We ran RPBE on the (107) surface of Co<sub>3</sub>Ni<sub>4</sub> (I4/mmm, tetragonal) and found that its adsorption energy of N by RPBE is -0.05 eV.
When RuGa15Bi8P8 (C2) is calculated with r2SCAN+rVV10, the bulk modulus is 64 GPa.
When SrMgF<sub>4</sub> (Cmc2<sub>1</sub>, orthorhombic) is calculated with r2SCAN+rVV10, the energy of formation is -4.06 eV per atom.
When BaIr (R-3m, rhombohedral) is calculated with r2SCAN+rVV10, the net moment is 0.43 μB per atom.
We ran HSE06 on Cs<sub>2</sub>MgBr<sub>4</sub> (I4/mmm, tetragonal) and found that its calculated band gap is 5.00 eV.
When the (100) surface of Lu<sub>2</sub>MoO<sub>6</sub> (C2/c, monoclinic) is calculated with r2SCAN, the surface energy is 1.03 J/m².
When Ho<sub>3</sub>AlC<sub>3</sub> (Pmma, orthorhombic) is calculated with r2SCAN+D4, the exfoliation energy is 240.2 meV/Å² and the exfoliation energy without the dispersion term is 227.26 meV/Å².
We ran r2SCAN on the (110) surface of Gd3RuO7 (Cmc21) and found that its surface energy is 1.17 J/m².